DFT results

[TM] Pt2TaS6 (C2/m): mean density of states in a window of roughly ±0.2 eV centred on E_F = 0.567 states/eV per atom
[PBEsol+SOC] Co2Pt (P-3m1), +2% biaxial strain in the (0001) plane: mean density of states in a window of roughly ±0.2 eV centred on E_F = 0.952 states/eV per atom, maximum local spin moment = 1.774 μ_B, highest atom-resolved orbital moment m_L in absolute value = 0.094 μ_B
[hybrid DFT (HSE06)] NbRuCoIr (F-43m): mean density of states in a window of roughly ±0.2 eV centred on E_F = 0.614 states/eV per atom, spin polarization around the Fermi energy = 11.25 %, maximum local spin moment = 1.916 μ_B
[DFT (LDA)] TiNi3SiGe (P-6m2), under 2 GPa pressure: mean density of states in a window of roughly ±0.2 eV centred on E_F = 0.710 states/eV per atom
[DFT (r2SCAN)] Ca2Mg2AgAu3Zn2 (C2): mean density of states in a window of roughly ±0.2 eV centred on E_F = 0.383 states/eV per atom
[DFT-PBEsol] Ag2Cu7 (P-31m), using the Ni2Cu7 cell parameters: mean density of states in a window of roughly ±0.2 eV centred on E_F = 0.257 states/eV per atom, G_Hill = 86.92 GPa, Hill-averaged Young's modulus = 237.0 GPa, C11 = 458.2 GPa, C12 = 246.7 GPa, C13 = 184.6 GPa
[r²SCAN+rVV10] Ti2MoSe2Te4 (P3m1), using the W2MoSe2Te4 cell parameters: mean density of states in a window of roughly ±0.2 eV centred on E_F = 0.521 states/eV per atom
[GAM] Sc5Ga4 (C2/m): mean density of states in a window of roughly ±0.2 eV centred on E_F = 0.838 states/eV per atom
[hybrid DFT (HSE06)] Nb4GaC2 (R-3m), -2% uniaxial strain along [11-20]: mean density of states in a window of roughly ±0.2 eV centred on E_F = 0.367 states/eV per atom
[OFR2] NbTa2Fe3 (P4/mmm): mean density of states in a window of roughly ±0.2 eV centred on E_F = 0.751 states/eV per atom, spin polarization around the Fermi energy = 64.38 %, maximum local spin moment = 1.291 μ_B
[MS-B86bl] SbAl3N2P2 (P3m1): mean density of states in a window of roughly ±0.2 eV centred on E_F = 0.179 states/eV per atom
[vdW-DF-cx] KNi2Te2 (I4/mmm): mean density of states in a window of roughly ±0.2 eV centred on E_F = 0.962 states/eV per atom